DFT results

r2SCAN meta-GGA run on GaAlS3 (R32), neutral Al interstitial, 70-atom cell finished: largest atomic shift in the host crystal = 0.540 Å
r2SCAN meta-GGA run on InAl2BP4 (Cm), neutral P vacancy (site 3 of 4), 32-atom cell finished: largest atomic shift in the host crystal = 0.666 Å
r2SCAN meta-GGA run on Sr2ZnAsBi (Cmc21), neutral Sr vacancy (10-fold site), 30-atom cell finished: largest atomic shift in the host crystal = 0.351 Å
DFT (PBEsol) run on Rb₂PdAgF₆ (I4/mmm, No. 139), neutral silver interstitial (Agᵢ), 30-atom host supercell finished: largest atomic shift in the host crystal = 1.340 Å
DFT (PBEsol) run on Ti₂Fe₃Ge₂ (R3m, No. 160), neutral germanium interstitial (Geᵢ), 28-atom host supercell finished: largest atomic shift in the host crystal = 2.055 Å
r2SCAN meta-GGA run on ordered PbSe₀.₃₇₅Te₀.₆₂₅ (P2/m, No. 10), neutral selenium interstitial (Seᵢ), 32-atom host supercell finished: largest atomic shift in the host crystal = 0.550 Å
r2SCAN meta-GGA run on Sc₂Hf₂Zr (R3̄m, No. 166), neutral hafnium interstitial (Hfᵢ), 35-atom host supercell finished: largest atomic shift in the host crystal = 2.342 Å
r2SCAN meta-GGA run on Sc4Pd2AgIn (R-3m), neutral Sc-on-In antisite, 32-atom cell finished: largest atomic shift in the host crystal = 0.149 Å